| crystal | symmetry | system | theory | remark | highest optical phonon frequency at Γ [cm^-1] |
|---|---|---|---|---|---|
| Na2SrGeCl6 | R3 | on the lattice of Ag2SrGeCl6 | DFT-r2SCAN | without LO-TO splitting | 235 |